r²SCAN run on ZnB3O4(OH)3 (space group P21/c, no. 14) finished: linear pressure coefficient of E_g = 75.2 meV/GPa, calculated volume deformation potential of the band gap a_V = -4.43 eV, calculated a_V (lowest direct gap) = -4.43 eV, bulk modulus = 58.9 GPa